{"compound": "monoclinic (P21/c) Hf0.5Zr0.5O2 with Sc on 9.38% of the cation sites and P on 9.38% of the cation sites", "system": "stress-free, one quasi-random Hf13Zr13Sc3P3O64 cell", "method": "r²SCAN+rVV10", "effective coordination number of P": 4.0, "mean bond length of P [Å]": 1.553, "effective coordination number of O": 2.8, "mean bond length of O [Å]": 2.006}
{"compound": "phosphorus-substituted AlN in the layered hexagonal structure held planar, with 2.08% of anion sites occupied by P", "system": "stress-free, Al48PN47 cell", "method": "DFT-r2SCAN", "remark": "not checked against measurements", "lattice constant a [Å]": 3.307, "lattice constant c [Å]": 4.184}
{"compound": "gaseous TaBr4", "system": "name: tantalum tetrabromide", "method": "G0W0@ωB97X-D3(BJ)//ωB97X-D3(BJ)", "remark": "not checked against measurements", "binding energy of occupied level 1 (counted from the highest, with levels of like energy grouped) [eV]": 7.2, "binding energy of occupied level 2 (counted from the highest, with levels of like energy grouped) [eV]": 10.9, "binding energy of occupied level 3 (counted from the highest, with levels of like energy grouped) [eV]": 11.8, "binding energy of occupied level 4 (counted from the highest, with levels of like energy grouped) [eV]": 11.9, "binding energy of occupied level 5 (counted from the highest, with levels of like energy grouped) [eV]": 12.4, "binding energy of occupied level 6 (counted from the highest, with levels of like energy grouped) [eV]": 12.4}
{"compound": "O-adsorbed NiAl(110) (θ = 8.7 O/nm², initially adsorbate-free surface)", "system": "0.92 nm² cell", "method": "r²SCAN+rVV10", "remark": "a rebuilt layer, which a real surface needn't reach", "number of broken back bonds in the cell": 44}
{"compound": "post-reactive complex in the gas-phase abstraction reaction of O atoms with Ga(C2H5)3 to give Ga(C2H4)(C2H5)2 and OH", "system": "triplet", "method": "PW6B95-D3(BJ)//ωB97X-D3(BJ)", "remark": "not checked against measurements", "enthalpy at 298 K relative to the separated reactants [kJ/mol]": -226.8}
{"compound": "gas-phase protolysis Nb((CH3)3CN)(N(CH3)2)3 + CH3CH(CH3)OH → Nb(CH3CH(CH3)O)((CH3)3CN)(N(CH3)2)2 + HN(CH3)2", "method": "ωB97M-V//ωB97X-D3(BJ)", "remark": "this method missed its lab check on activation energies", "activation enthalpy at 298 K (from separated reactants, singlet path) [kJ/mol]": -27.7}
{"compound": "rhombohedral Bi2Te3", "space_group": "R-3m", "system": "interstitial N", "method": "DFT-HSE06", "remark": "a lower state may be missing; spin-orbit coupling matters here, and is left out; this method missed its lab check", "transition level above valence band (0/-1) [eV]": 0.10, "transition level below conduction band (0/-1) [eV]": 0.76}
{"compound": "m-ZrO2", "system": "defect pair of carbon replacing oxygen and calcium replacing zirconium (C_O–Ca_Zr), charge -1, spin 1/2, on the O site with 3 Zr at a mean 2.09 Å, about C1 symmetry, nucleus: O with 1 C at 1.44 Å and 3 Zr at 2.22 to 2.25 Å, 1.44 Å from the atom with the most spin", "method": "r²SCAN on HSE06 geometries", "remark": "in a test radical the isotropic part was over 25% off the all-electron value", "isotropic ¹⁷O hyperfine coupling a [MHz]": -20.9, "axial ¹⁷O hyperfine coupling b (A∥ = a + 2b) [MHz]": -11.6}
{"compound": "the aqueous cleavage of the Si-O bond of Si-OH at a corner of the cage Si4O6, whose other corners bear H (a cluster model of SiO2) by OH⁻", "system": "3 further explicit waters, etchant at 1 mol/L, associative path", "method": "ωB97M-V/SMD//B3LYP-D4", "remark": "this method missed its lab check; the change with temperature is unreliable", "Gibbs energy barrier at 80 °C (largest rise from the reactants or any minimum reached first) [kJ/mol]": 65.2, "log10 of the Eyring rate per bond in s⁻¹ (80 °C, 1 mol/L of etchant)": 3.2}
{"compound": "4H-SiC", "system": "defect pair of germanium replacing silicon and a carbon-site vacancy (Ge_Si–V_C), on the hexagonal site of Si and the quasi-cubic site of C, net spin 1 μB at charge +1 and 0 μB at charge 0", "method": "DFT-r2SCAN", "remark": "this method missed its lab check", "transition level above valence band (+1/0) [eV]": 1.41, "transition level below conduction band (+1/0) [eV]": 1.20}
{"compound": "TS3 for Si–N cleavage in Si(NHSiH3)(OH)2-NHSiH3 (Si3N4 cluster model) by HF2⁻ in water", "system": "3 further explicit waters, etchant at 1 mol/L, associative path; at this point: Si-N breaks", "method": "ωB97M-V/SMD//B3LYP-D4", "Si-N Wiberg bond order (bond to the leaving group)": 0.17, "intrinsic atomic orbital charge on the central Si [e]": 1.89, "intrinsic atomic orbital charge on the leaving N [e]": -0.99}
{"compound": "amorphous GaZnO_x (Ga/Zn = 2/1)", "system": "O atom (bonded to 2 Ga and 1 Zn; 2.53 Å from the defect) at interstitial H (charge +1; as a hydroxyl; nearest metals Zn at 2.3 Å, Ga at 2.4 Å, Zn at 2.8 Å, Ga at 3.0 Å and Ga at 3.1 Å)", "method": "HSE06 on r²SCAN geometries", "remark": "such values missed their lab check; a learned potential made the glass", "quadrupole coupling C_Q of ¹⁷O [MHz]": 6.45}